[r2SCAN] Ba2Pt2InSn3 (space group No. 8): K0 = 57 GPa
[r2SCAN shifted to the HSE06 gap] K3NpF8 (space group I4/mmm): no(589 nm) = 1.51, c-axis refractive index at 589 nm = 1.50
[r2SCAN] MgRhZn4 (space group Pmma): Fermi-level density of states = 0.30 per eV per atom
[r2SCAN] Cu2InSe2S (space group No. 9): Cu 3d electron count per atom (filled states) = 9.6, centroid of the occupied Cu 3d PDOS (EF = 0) = -2.17 eV, In 5s electron count per atom (filled states) = 1.0, centroid of the occupied In 5s PDOS (EF = 0) = -6.42 eV, In 5p electron count per atom (filled states) = 1.6, Se 4p electron count per atom (filled states) = 4.7
[r2SCAN] SrYMg2 (space group No. 123) (remark: metallic, and in good metals electrons carry most of the heat): electronic thermal conductivity κe at 300 K estimated using the Wiedemann-Franz law = 16 W/m-K, ratio of bulk modulus to shear modulus = 1.70, longitudinal sound velocity vL = 4.28 km s⁻¹, transverse sound velocity = 2.45 km s⁻¹, average sound velocity = 2.73 km s⁻¹, ΘD = 256 K, glass limit of κ_lat = 0.51 W/m-K
[r2SCAN] Y6PdSe5 (space group No. 12): ΔEf = -1.85 eV/atom
[r2SCAN] BaCo6As4 (space group No. 139): shear elastic modulus = 65.8 GPa, modulus of elasticity in tension = 167 GPa, Poisson's ratio σ = 0.27, mass density = 7.67 g/cm³, bulk modulus under hydrostatic loading = 120 GPa, AU = 0.19
[r2SCAN] Fr5Rb3F8 (space group No. 166): V/N = 26.7 A^3/atom
[r2SCAN] Au3InSn3 (space group R-3): ε2^inter(3 eV) = 8.3, ε2^inter(5 eV) = 3.3
[r2SCAN] ScHfZr4 (space group No. 71): worst-axis ρ0λ = 38.9 ×10⁻¹⁶ Ω m²
[r2SCAN+U+rVV10] CsMnFeCl6 (space group No. 149): magnitude of the Cl quadrupole coupling constant = 17.2 MHz, highest ν_NQR(Cl) = 9.65 MHz
[r2SCAN] Li2Mg2Si4O11 (space group No. 2): effective mass of holes at an angle of 12° to [101] = 8.9 m₀, effective mass of holes at an angle of 15° to [11−1] = 20 m₀, hole mass mh at 21° off the b-axis = 28 m₀
[r2SCAN+rVV10] Zr4CTe5 (space group No. 12): elastic modulus c44 = 32.5 GPa, elastic modulus c55 = 33.5 GPa, elastic modulus c66 = 42.5 GPa, elastic modulus c15 = 3.5 GPa, elastic modulus c25 = -5.6 GPa, elastic modulus c35 = -8.7 GPa
[r2SCAN] Mn3Ni2RhAs3 (space group No. 38): shortest Ni–As distance = 2.35 angstrom, shortest Rh–As distance = 2.47 angstrom, shortest Mn–As distance = 2.54 angstrom
[r2SCAN] Ca2Ni3PdGe4 (space group P-4m2): EFG Vzz (Ca) = 0.69 ×10²¹ V/m², EFG asymmetry (Ca) = 0.07, magnitude of the Ca quadrupole coupling constant = 0.678 MHz, highest ν_NQR(Ca) = 0.145 MHz, EFG Vzz (Pd) = 3.64 ×10²¹ V/m², EFG asymmetry (Pd) = 0.00
[r2SCAN+rVV10] CsLiB2Br8 (space group No. 148): mean Bader basin volume V_Bader of Cs = 35.9 Å3, mean Bader basin volume V_Bader of Li = 4.1 Å3, mean Bader basin volume V_Bader of B = 4.5 Å3, mean Bader basin volume V_Bader of Br = 35.1 Å3
[r2SCAN] Na3Sc2NpSe6 (space group No. 12): distance to the convex hull = 13 meV/atom, cohesive energy of the solid = 4.38 eV/atom, mass density = 4.93 g/cm³, SOC-corrected formation energy = -1.796 eV/atom
[r2SCAN+rVV10] Tl2ICl (space group R3m): ΔEf = -0.92 eV/atom
[HSE06] Bi12CoO20 (space group I23): calculated energy band gap = 2.30 eV
[r2SCAN] Na3CuTi2S6 (space group No. 12): mn* at 3° to the bc-plane normal = 1.4 m₀, conduction-band effective mass along b = 1.9 m₀, electron effective mass along a direction 3° from [001] = 4.8 m₀
[r2SCAN] V5As (space group Cmmm): V/N = 13.3 A^3/atom
[r2SCAN] Ba3CdRuO6 (space group No. 167): mean Bader effective charge QB of Ba = 1.54 e, mean Bader effective charge QB of Cd = 1.17 e, mean Bader effective charge QB of Ru = 1.74 e, mean Bader effective charge QB of O = -1.26 e
[r2SCAN] Ba8Ga2Ge (space group C2/m): μ_Ga = -0.12 μ_B, μ_Ge = -0.12 μ_B
[r2SCAN] LaB3O6 (space group P21/c): hole effective mass along b = 3.3 m₀, hole mass 9° off the bc-plane normal = 3.4 m₀, hole band mass in a direction inclined at 9° to [001] = 8.4 m₀
[r2SCAN+rVV10] AlH2P3O10·2H2O (space group No. 13): mean Bader basin volume V_Bader of Al = 3.1 Å3, mean Bader basin volume V_Bader of H = 1.8 Å3, mean Bader basin volume V_Bader of P = 2.8 Å3, mean Bader basin volume V_Bader of O = 16.3 Å3
[r2SCAN] Ca3Ir3Ge8 (space group No. 12): mean Bader effective charge QB of Ca = 1.38 e, mean Bader effective charge QB of Ir = -1.16 e, mean Bader effective charge QB of Ge = -0.08 e
[r2SCAN] KNa3Au2P2 (space group No. 6): shortest Au–P distance = 2.39 angstrom, shortest Na–P distance = 2.91 angstrom, shortest K–P distance = 3.10 angstrom
[r2SCAN] MoCr2Pt9 (space group No. 123): plasma energy ħω_p = 3.90 eV, Fermi-surface rms average of vF = 2.97 ×10⁵ m/s, λ × ρ0 = 11.0 ×10⁻¹⁶ Ω m², ωp,min = 3.16 eV, ωp,max = 4.22 eV, resistivity × MFP along the best axis = 9.67 ×10⁻¹⁶ Ω m²
[r2SCAN] LaYSeS (space group No. 160): plasma energy ħω_p = 3.62 eV, Fermi-surface rms average of vF = 5.60 ×10⁵ m/s, λ × ρ0 = 23.1 ×10⁻¹⁶ Ω m², ωp,min = 2.42 eV, ωp,max = 4.09 eV, resistivity × MFP along the best axis = 18.7 ×10⁻¹⁶ Ω m²
[r2SCAN] BaIr2Zn3 (space group No. 63) (remark: metallic, and in good metals electrons carry most of the heat): ratio of bulk modulus to shear modulus = 3.98, longitudinal sound velocity vL = 3.53 km s⁻¹, transverse sound velocity = 1.53 km s⁻¹, average sound velocity = 1.73 km s⁻¹, ΘD = 192 K, glass limit of κ_lat = 0.51 W/m-K
[r2SCAN] TiNi3Ga2 (space group P-3m1) (remark: metallic, and in good metals electrons carry most of the heat): ratio of bulk modulus to shear modulus = 3.17, longitudinal sound velocity vL = 5.59 km s⁻¹, transverse sound velocity = 2.63 km s⁻¹, average sound velocity = 2.96 km s⁻¹, ΘD = 383 K, glass limit of κ_lat = 1.1 W/m-K
[r2SCAN] TiZn3Ga3 (space group No. 166): titanium 3d density of states at the Fermi energy per eV per titanium atom = 0.98, zinc 3d density of states at the Fermi energy per eV per zinc atom = 0.009, gallium 4s density of states at the Fermi energy per eV per gallium atom = 0.019, gallium 4p density of states at the Fermi energy per eV per gallium atom = 0.19